Simulation summary

Q: What does r2SCAN+rVV10 give for bis(N,N'-diisopropylacetamidinato)cobalt adsorbed on bare Cu(111) (coverage 0.67 per nm², intact) (remark: partly dissociated, with a bond stretched by over 18%)?
A: The min. d(Co–Cu), adsorbate Co to surface Cu is 2.49 Å, the min. d(N–Cu), adsorbate N to surface Cu is 2.19 Å, the largest-magnitude change in Co-N bond length on adsorption (signed) is 0.749 Å, the largest-magnitude change in C-N bond length on adsorption (signed) is 0.081 Å and the largest adsorption-induced change in C-C bond length is -0.021 Å.

Q: What does DFT-r2SCAN give for an O atom (bonded to 1 In, 2 Ga and 1 Zn; 3.16 Å from the defect) at interstitial H (charge -1; as a hydroxyl; nearest metals Ga at 2.3 Å, In at 2.6 Å, In at 2.7 Å, Ga at 2.7 Å and In at 2.9 Å) in In-Ga-Zn oxide (amorphous, 2:2:1 metal atomic ratio) (remark: not checked against measurements; a learned potential made the glass; the structure isn't a minimum in HSE06; metals trap two of the electrons, and in HSE06 such forms are almost never as stable as charge +1; without the cell's charged background, about 0.2 eV higher per unit of positive charge; with the core hole its sign may differ)?
A: The initial-state O 1s core-level binding energy shift relative to the O average in the defect-free film is 0.35 eV and the initial-state ΔBE(O 1s) vs. the same atom without the defect is 0.14 eV.

Task: estimate the r2SCAN on r2SCAN+rVV10 geometries result for a vacant O site at the 180° domain wall lying in the (010) plane of the polar o-phase (Pca2₁) of HfO₂ (Pbca-type wall with reversed tetragonal displacements and in-register polar layers, defect of charge 0 at fractional coordinates (0.25, 0.25, 0.25) of the nonpolar parent, 4-fold oxygen site, wall area per defect 53 Å²) (remark: not checked against measurements).
Answer: energy of attraction between the defect and the domain wall (negative if they repel) 0.006 eV and abs(ΔE) between the two domains 0.000 eV

Task: estimate the HSE06-D3(BJ)//r2SCAN+rVV10 result for the reaction [C4H6O2]H* + RuO4 → [C4H6O2]ORuO2(OH)* at a full inhibitor layer of butanoic acid (bound by nPrCOOH + OH* → C4H7O2* + H2O; 3.4 per nm²), less one molecule per cell, on amorphous SiO2 with 4.1 OH per nm² (1.45 nm² cell) (remark: not checked against measurements; one patch of a glass that a learned potential made; the slab has a lower form).
Answer: ΔE, separated reactants → adsorbed products -1.73 eV